Within HSE06 on r2SCAN geometries, a Ga atom (bonded to 5 O; 2.21 Å from the defect) at interstitial H (charge -1; as H on metal; nearest metals Ga at 1.5 Å, Ga at 2.2 Å, Ga at 2.8 Å, Ga at 3.1 Å and Ga at 3.7 Å) in amorphous In-Ga-O with In:Ga = 1:2 (remark: such values missed their lab check; a learned potential made the glass; usually not the lowest form at this charge; includes a lasting rearrangement of the glass) is found to have a nuclear quadrupole coupling constant C_Q of ⁷¹Ga of -24.6 MHz.
ClF3 adsorbed on the Ir(111)(2×2)-O surface with O in fcc hollows at 1/4 ML (intact molecule, surface coverage 0.98 nm^-2) was studied in rev-vdW-DF2 (remark: not checked against measurements; partly dissociated, with a bond stretched by over 18%; at best metastable, as a reacted form is lower in r2SCAN+rVV10), where its adsorption energy (negative if bound) equals -0.83 eV.
Within HISS, a Si vacancy near the interface of SiO2 on 4H-SiC(11-20) (4H-SiC side of interface 2, depth 6.8 Å, site with 4 C neighbors) (remark: one site in one model; one charge is only metastable; the same calculation in HSE06 missed its lab check) is found to have a -3/-4 trap level above the valence band edge of 4H-SiC of 3.72 eV.
the gas-phase reaction SnH3(CF3) → SnH3 + CF3 was studied in a collision-limit estimate on r2SCAN-D4//PBE0-D3(BJ) (remark: not checked against measurements), where its log10 of an upper bound on the high-pressure rate constant in s⁻¹ at 200 °C equals -9.5, its log10 of an upper bound on the high-pressure rate constant in s⁻¹ at 300 °C equals -4.7 and its log10 of an upper bound on the high-pressure rate constant in s⁻¹ at 400 °C equals -1.3.